Within a learned potential, harmonic, on a structure that the potential relaxed and DFT didn't, Al2KNaSe4 [I422, #97] (element: Na) is found to have a frequency of the softest zone-centre optic mode with a machine-learning interatomic potential (negative when imaginary) of 41 cm^-1, a highest Γ-point phonon frequency without LO-TO splitting (machine-learning potential) of 418 cm^-1, a lowest cell-doubling zone-boundary phonon frequency (MLIP, imaginary modes shown as negative) of 35 cm^-1, a wavenumber of the largest imaginary mode from a machine-learned force field (written as negative, 0 if absent) of 0 cm^-1, a highest phonon frequency from a machine-learned interatomic potential of 443 cm^-1 and an average phonon frequency from a machine-learning interatomic potential of 175 cm^-1. LuO8P2Rb3 [P-3, #147] was studied in r2SCAN, where its ion-clamped dielectric constant equals 2.67, its lowest Γ-point optical vibrational wavenumber equals 11 cm^-1 and its top of the phonon spectrum at Γ with the LO–TO correction applied equals 1153 cm^-1. Within r2SCAN, AsBr2In3Te2 [P3m1, #156] is found to have an atomic volume of 35.7 A^3/atom. Within r2SCAN+rVV10, AgAuS [P21/m, #11] is found to have an atomic volume of 21.9 A^3/atom. Within r2SCAN+rVV10, for the best-conducting or the mean polarisation, SZr2 [P63/mmc, #194] (remark: above a zero of ε1 at 0.52 eV that is too damped to count) is found to have an Epl of the lowest plasmon mode (best-conducting or average polarization) of 19.24 eV. AgCuS [Cmme, #67] was studied in r2SCAN, where its density ρ equals 5.55 g cm⁻³, its signed distance to the hull of all other phases (positive above) equals 32 meV/atom and its atomization energy per atom equals 3.40 eV per atom. In experiments on AgCuS (stromeyerite, Cmcm), the density is 6.33 g/cm³ (calculated from X-ray cell). Within PBE, Ru2BeAl [Fm-3m] is found to have a net magnetic moment μ of 0.00 μ_B/atom. LiBaP [P-6m2] was studied in r2SCAN, where its net magnetic moment μ equals 0.00 μ_B/atom. Within r2SCAN+rVV10, Br3Cl5NaNb [P1, #1] is found to have a net magnetic moment μ of 0.00 μ_B/atom. Within r2SCAN, averaged at 300 K, AlPS4 [P-42c, #112] is found to have an average hole effective mass of 1.48 m_e. NbNTeO7 [C2] was studied in r2SCAN+D4, where its theoretical bandgap energy equals 2.09 eV. CaGe2Sr4Tl [I4/mcm, #140] was studied in r2SCAN, where its formation energy per atom equals -0.62 eV per atom. Within PBE, H3I2IrLu2 [P3m1, #156] is found to have a net magnetic moment μ of 0.00 μ_B/atom. NaBaFeH7 [Pmn21] was studied in PBEsol, where its e33,max equals 0.26 C m⁻² and its hydrostatic piezoelectric charge coefficient equals 1.3 pC/N. Within PBEsol, with the gap widened to HSE06's, LiNaO2 [P63/mmc, #194] (carriers: electrons) is found to have an ε∞ (scissor-corrected to the HSE06 gap) of 2.4 and a static relative permittivity εr with the bandgap opened to match HSE06 of 5.8. Within r2SCAN with independent particles and HSE06's gap, HgNbO3 [I4122, #98] is found to have an ε∞ (IPA) of 5.60, an Abbe number of 15.8, a variation of the optical absorption onset with polarisation of 0.15 eV and a linear absorption coefficient at a wavelength of 589 nm of 0.00 per μm. Th2O2Te3 [P4mm] (wavelength: 633, thickness: 10) was studied in PBEsol, where its smallest eigenvalue of the plasma frequency tensor equals 0.39 eV, its R at 633 nm equals 32 %, its quasi-static Q_LSPR (−ε1/ε2) at 633 nm equals 0.00, its lightness L* equals 64, its a* equals 0.00 and its CIE 1976 colour parameter b* equals -1. Within the Bethe-Salpeter equation (on r2SCAN's bands), Ca3Co2O6 [C2/m] is found to have a lowest singlet exciton binding energy from the Bethe–Salpeter equation of 1.772 eV, an energy offset ΔE of the lowest optically bright exciton from the lowest singlet state of 1143 meV, a total oscillator strength f_tot of the first bright exciton of 0.12 per nm³, an oscillator strength f of the lowest-energy bright exciton, maximized over light polarization of 0.4 per nm³ and an E(S1) − E(T1) of 656.5 meV. Within PBE, Fe3IrN [Pm-3m, #221] is found to have a density ρ of 11.13 g cm⁻³, a signed distance to the hull of all other phases (positive above) of 76 meV/atom, an atomization energy per atom of 5.49 eV per atom and a DOS at the Fermi level of 1.04 per eV per atom. Within r2SCAN, KTe2Y3Zn4 [R-3m, #166] is found to have a formation energy per atom of -0.91 eV per atom. CdTe (start: HSE06) was studied in G₀W₀@HSE06, where its minimum direct G0W0 band gap (HSE06 starting point) equals 1.91 eV and its G0W0 offset of the lowest direct gap above the band gap (HSE06 starting point) equals 0.00 eV. As measured, CdTe (F-43m) has a band gap of 1.45 eV (298 K). Within an independent-particle absorption spectrum (r2SCAN, shifted to HSE06's gap), BaClO2Sb [Cmcm, #63] is found to have a theoretical absorption onset relative to the band gap of 0.70 eV. Within r2SCAN, BaN6Np2Sr [I222, #23] is found to have an atomic volume of 15.4 A^3/atom. AuBa2CaCu2O7 [Pmmm, #47] was studied in r2SCAN+rVV10, where its intraband plasma frequency maximised over crystal directions equals 3.47 eV and its ħω_p,max − ħω_p,min equals 2.32 eV.